- Mg4La2IrRh (Amm2), Li substituting for Mg (next to 2 Ir, 5 La, 4 Mg and 1 Rh), 1 in 12: HSE density of states within about 0.4 eV of the Fermi level 0.519 states/eV per atom
- Cu2MgZn4 (R-3m, No. 166), (0001) surface plane, 12.4 Å film: r²SCAN surface energy 1.14 J/m2